DFT results

Li2NiUO4 (Imm2, no. 44) | r²SCAN+U | density 7.24 g/cm³ | energy above competing phases 188 meV/atom
SrMgGe2O6 (C2/m) | HSE06 | calculated least direct gap 5.76 eV | density 4.56 g/cm³
Na3SbO3 (I-43m) | r2SCAN | electronic permittivity by r2SCAN 3.23
LiB3 (P4/mbm) | r2SCAN | density 1.78 g/cm³ | energy above competing phases -80 meV/atom | cohesive energy 5.31 eV/atom | states at Fermi level 0.01 per eV per atom
Ga7As5Se2I2 (Imm2, no. 44) | r²SCAN+rVV10 | holes' distance to the next band at their edge 0.35 eV | electrons' least distance to the next band, among the states near their edge 0.49 eV | holes' least distance to the next band, among the states near their edge 0.34 eV | mean electron mass within the layers 0.12 mₑ
MgPH (C2) | HSE06 | calculated band gap 2.8 eV
BaMg3Cd2 (P6/mmm, no. 191) | r2SCAN | net magnetic moment 0.0 μB per atom
Tl3BiBr6 (P42/m) | r²SCAN+rVV10 | formation energy -0.9 eV per atom
La2Cd3In (Pmm2), no spin | r2SCAN | volume 28 Å³ per atom
dolomite-type SrSn(BO3)2 | a calculation of effective masses (r²SCAN on HSE06's structure, without spin-orbit coupling) | mean hole mass 3.75 mₑ | density-of-states mass of the electrons 0.66 mₑ | electron mass in the lightest direction 0.55 mₑ | electron mass in the heaviest direction 1.07 mₑ | electrons' distance to the next band at their edge 2.79 eV | density-of-states mass of the holes 8.99 mₑ
RbLiCl2 (Cmcm, no. 63) | r²SCAN, of the electrons alone, at long wavelengths | refractive index 1.544 | birefringence 0.004
copper chromium diselenide (R3m, no. 160) | HSE06 | net magnetic moment 0.0 μB per atom